DFT results

formula, symmetry, system, theory, remark, result
MoOCl4 adsorbate on a tetragonal MoSi2(112) slab with Si termination and a pre-existing I adlayer of 5.6 atoms nm⁻², -, surface cell area 1.24 nm², optB88-vdW//rev-vdW-DF2, "the search may have missed a lower arrangement of the layer; a rough estimate, and no saddle; the path's top lies elsewhere", "ΔE_pen of the molecule through the layer, relative to the free gas-phase molecule 0.42 eV"
TiN(111) with a full NH adlayer extending the nitrogen sublattice, -, "Hf atom (bonded to 4 F, and to 3 N of the surface) of intact adsorbed HfF4, adsorption density 1.08 nm⁻²", RPBE ΔSCF on r2SCAN+rVV10 geometries, not checked against measurements; an idealized termination; less sure for a transition metal in a compound, XPS chemical shift of Hf 4f7/2 vs. Hf bonded to 4 F in HfF4(g) (adsorbate-free surface work function added) -6.32 eV
"amorphous mixed oxide of indium, gallium and zinc in the atomic proportions 3:1:2", -, "In atom (with a share of the trapped electrons; neighbours O at 2.08, 2.12, 2.19, 2.20 and 2.34 Å; nearest metal Ga at 3.07 Å; 2.19 Å from the defect) at an O vacancy with one H 4.4 Å away (charge -1; as H on metal; the missing O was bonded to 3 In; the metals nearest to the vacant site are In at 1.5 Å, In at 2.2 Å, Ga at 2.5 Å, In at 2.7 Å and In at 3.5 Å)", r2SCAN, "not checked against measurements; a learned potential made the glass; it may ionize in a larger cell; metals trap two of the electrons, and in HSE06 such forms are almost never as stable as charge +1; includes a lasting rearrangement of the glass; without the cell's charged background, about 0.2 eV higher per unit of positive charge; with the core hole its sign may differ", "In 1s XPS binding energy shift (initial-state approximation) referenced to the mean of all In sites in the defect-free film 0.27 eV; initial-state contribution to the In 1s binding energy shift, referenced to the same atom with no defect present 0.30 eV"
cubic RuSi, No. 221, iridium at an interstitial site, r2SCAN, not checked against measurements; it pushes an atom of Ru off its site, solution energy of Ir relative to bulk Ir 7.63 eV